Within r²SCAN+rVV10, orthorhombic ordered Pb2Hf0.5Zr0.5SnO6 (Amm2) (remark: doubtful: it includes the strain energy of another functional's geometry) is found to have a mixing energy relative to Pb2ZrSnO6 and Pb2HfSnO6 in the Pmm2 structure of 0.076 meV atom⁻¹.